First-principles data

Within rSCAN, rhombohedral TiSiC₂ (space group R3m, No. 160) (+0.5% uniaxial deformation along [0001]) is found to have a strain energy E_s of 0.296 meV atom⁻¹ and a σ_uniaxial (tensile > 0) of 1.736 GPa.
Within MS1, high-pressure clinoenstatite (MgSiO3) (space group C2/c) (-1.5% biaxial strain in the (001) plane) is found to have a strain energy E_s of 3.532 meV atom⁻¹ and an average in-plane stress (tensile positive) of -3.495 GPa.
Within r2SCAN meta-GGA, cubic TlLiCs₂Cl₆ (space group Fm3̄m, No. 225) (+1.5% (001) biaxial strain, out-of-plane dimension fixed) is found to have a strain energy E_s of 1.930 meV atom⁻¹ and an average in-plane stress (tensile positive) of 0.685 GPa.
Within PET-MAD-S 1.6 (machine-learned potential), GeSe2 (space group I-42d) (-1.5% biaxial strain in the (110) plane) is found to have a strain energy E_s of 1.745 meV atom⁻¹ and an average in-plane stress (tensile positive) of -0.659 GPa.
In2Ga4AlP7 (space group Imm2) (-2% uniaxial strain along [100]) was studied in GGA-PBEsol, where its strain energy E_s equals 3.285 meV atom⁻¹ and its σ_uniaxial (tensile > 0) equals -2.457 GPa.
Within r2SCAN meta-GGA, chalcopyrite CuInS2 (space group I-42d) (-1.5% biaxial strain in the (001) plane) is found to have a strain energy E_s of 2.235 meV atom⁻¹ and an average in-plane stress (tensile positive) of -1.138 GPa.
Within GFN1-xTB (tight binding), tetragonal GeSi₂ (space group I4₁/amd, No. 141) (+2.4% (001) biaxial strain, out-of-plane dimension fixed) is found to have a strain energy E_s of 13.18 meV atom⁻¹ and an average in-plane stress (tensile positive) of 3.572 GPa.
rhombohedral ZnCd₃STe₃ (space group R3m, No. 160) (+3% biaxial strain parallel to (112̄0)) was studied in r2SCAN+D3(BJ), where its strain energy E_s equals 13.69 meV atom⁻¹ and its average in-plane stress (tensile positive) equals 2.380 GPa.